Computed values

Al3BiAsSb in P3m1, (11-20) surface, 4.3 Å film by r²SCAN → nearest-neighbor distance averaged over all atoms 2.532 Å, film thickness measured between the outermost atomic centers 3.079 Å, closest atom–atom distance 2.392 Å
geikielite (MgTiO3) in R-3, (0001) surface, 13.9 Å film by GGA-PBEsol → nearest-neighbor distance averaged over all atoms 1.893 Å, film thickness measured between the outermost atomic centers 11.94 Å, closest atom–atom distance 1.840 Å
Cu3In2AlO6 in C2/m, (100) surface, 15.2 Å film by GGA-PBEsol → nearest-neighbor distance averaged over all atoms 1.882 Å, film thickness measured between the outermost atomic centers 13.56 Å, closest atom–atom distance 1.784 Å
NiAs-type CrTe in P63/mmc, (10-10) facet, 10.5 Å film by GGA-PBEsol → nearest-neighbor distance averaged over all atoms 2.748 Å, film thickness measured between the outermost atomic centers 9.395 Å, closest atom–atom distance 2.738 Å
half-Heusler ZrPtSn, (110) facet, 13.6 Å film by r²SCAN → nearest-neighbor distance averaged over all atoms 2.706 Å, film thickness measured between the outermost atomic centers 11.69 Å, closest atom–atom distance 2.595 Å
rhombohedral In4GaPAs4 in R3m, (11-20) facet, 8.4 Å film by GGA-PBEsol → nearest-neighbor distance averaged over all atoms 2.536 Å, film thickness measured between the outermost atomic centers 7.116 Å, closest atom–atom distance 2.317 Å
monoclinic Hg3S2Se in Cm, (010) facet, 12.6 Å film by GGA-PBEsol → nearest-neighbor distance averaged over all atoms 2.512 Å, film thickness measured between the outermost atomic centers 11.12 Å, closest atom–atom distance 2.475 Å
trigonal InAlNSb in P3m1, (11-20) facet, 3.9 Å film by GGA-PBE → nearest-neighbor distance averaged over all atoms 2.080 Å, film thickness measured between the outermost atomic centers 3.295 Å, closest atom–atom distance 1.792 Å
orthorhombic Ta3As2P in Imm2, (010) facet, 5.1 Å film by GGA-PBEsol → nearest-neighbor distance averaged over all atoms 2.518 Å, film thickness measured between the outermost atomic centers 3.788 Å, closest atom–atom distance 2.448 Å
L12 PdNi3, (111) facet, 4.2 Å film by GGA-PBE → nearest-neighbor distance averaged over all atoms 2.475 Å, film thickness measured between the outermost atomic centers 2.327 Å, closest atom–atom distance 2.438 Å
TiTaSi4 in F222, (110) surface, 8.3 Å film by r²SCAN → nearest-neighbor distance averaged over all atoms 2.508 Å, film thickness measured between the outermost atomic centers 7.237 Å, closest atom–atom distance 2.464 Å
monoclinic TiSnS4 in C2/m, sheet, 1 layer by PBE+D3(BJ) → nearest-neighbor distance averaged over all atoms 2.472 Å, thickness between the outermost atoms 2.926 Å, lattice constant a 3.511 Å, length of lattice vector b 6.222 Å
rock-salt ZrN in Fm-3m, (001) surface, 11.4 Å film by r²SCAN → nearest-neighbor distance averaged over all atoms 2.254 Å, film thickness measured between the outermost atomic centers 9.319 Å, closest atom–atom distance 2.192 Å
B2 CsCl, (110) facet, 11.2 Å film by r²SCAN → nearest-neighbor distance averaged over all atoms 3.542 Å, film thickness measured between the outermost atomic centers 8.721 Å, closest atom–atom distance 3.539 Å
B2NP in P3m1, (11-20) surface, 5.8 Å film by GGA-PBEsol → nearest-neighbor distance averaged over all atoms 1.568 Å, film thickness measured between the outermost atomic centers 5.404 Å, closest atom–atom distance 1.443 Å
orthorhombic Si2CN4 in Aea2, (100) facet, 8.3 Å film by GGA-PBEsol → nearest-neighbor distance averaged over all atoms 1.481 Å, film thickness measured between the outermost atomic centers 6.804 Å, closest atom–atom distance 1.199 Å
Si3C2Ge in C2221, (110) surface, 9.1 Å film by GGA-PBE → nearest-neighbor distance averaged over all atoms 2.022 Å, film thickness measured between the outermost atomic centers 8.884 Å, closest atom–atom distance 1.884 Å
cubic NbSeBr in F-43m, (001) facet, 5.2 Å film by GGA-PBEsol → nearest-neighbor distance averaged over all atoms 2.560 Å, film thickness measured between the outermost atomic centers 3.127 Å, closest atom–atom distance 2.493 Å
AgCuF4 in P21/c, sheet, 2 layers by PBE+D3(BJ) → nearest-neighbor distance averaged over all atoms 1.906 Å, thickness between the outermost atoms 4.519 Å, mean interlayer d-spacing 3.066 Å
NiAs-type NiS, (10-10) facet, 14.9 Å film by GGA-PBE → nearest-neighbor distance averaged over all atoms 2.348 Å, film thickness measured between the outermost atomic centers 13.81 Å, closest atom–atom distance 2.329 Å
rhombohedral AlBAs2 in R3m, (11-20) facet, 7.4 Å film by GGA-PBEsol → nearest-neighbor distance averaged over all atoms 2.148 Å, film thickness measured between the outermost atomic centers 6.546 Å, closest atom–atom distance 2.047 Å
PbSi2Ge3 in Imm2, (010) surface, 6.1 Å film by GGA-PBEsol → nearest-neighbor distance averaged over all atoms 2.474 Å, film thickness measured between the outermost atomic centers 5.128 Å, closest atom–atom distance 2.368 Å
Ba2LiOsO6 in Fm-3m, (110) surface, 5.7 Å film by GGA-PBEsol → nearest-neighbor distance averaged over all atoms 2.029 Å, film thickness measured between the outermost atomic centers 5.127 Å, closest atom–atom distance 1.789 Å
NbSe2 in P63/mmc, sheet, 3 layers by PBE+D3(BJ) → nearest-neighbor distance averaged over all atoms 2.594 Å, thickness between the outermost atoms 15.63 Å, mean interlayer d-spacing 6.124 Å
monoclinic BaLa2HfO6 in P21/c, (001) facet, 13.1 Å film by GGA-PBEsol → nearest-neighbor distance averaged over all atoms 2.179 Å, film thickness measured between the outermost atomic centers 12.50 Å, closest atom–atom distance 2.015 Å
trigonal Cu2InAlO4 in P-3m1, (10-10) facet, 5.3 Å film by GGA-PBEsol → nearest-neighbor distance averaged over all atoms 1.868 Å, film thickness measured between the outermost atomic centers 4.870 Å, closest atom–atom distance 1.827 Å
rhombohedral HfZrC2 in R-3m, (10-10) facet, 5.7 Å film by GGA-PBEsol → nearest-neighbor distance averaged over all atoms 2.132 Å, film thickness measured between the outermost atomic centers 4.366 Å, closest atom–atom distance 2.115 Å
triclinic PbC2O4 in P-1, sheet, 2 layers by rev-vdW-DF2 → nearest-neighbor distance averaged over all atoms 1.426 Å, thickness between the outermost atoms 8.415 Å, mean interlayer d-spacing 4.786 Å
tetragonal Mg2SnSiN4 in I-4, (100) facet, 9.5 Å film by GGA-PBE → nearest-neighbor distance averaged over all atoms 1.874 Å, film thickness measured between the outermost atomic centers 8.730 Å, closest atom–atom distance 1.724 Å
cubic OsSe2 in Pa-3, (001) facet, 5.9 Å film by GGA-PBEsol → nearest-neighbor distance averaged over all atoms 2.402 Å, film thickness measured between the outermost atomic centers 4.421 Å, closest atom–atom distance 2.390 Å
hexagonal Sr3CrN3 in P63/m, (0001) facet, 7.8 Å film by r²SCAN → nearest-neighbor distance averaged over all atoms 2.121 Å, film thickness measured between the outermost atomic centers 5.167 Å, closest atom–atom distance 1.729 Å
PdSeS in P212121, (010) surface, 8.6 Å film by GGA-PBEsol → nearest-neighbor distance averaged over all atoms 2.265 Å, film thickness measured between the outermost atomic centers 7.500 Å, closest atom–atom distance 2.210 Å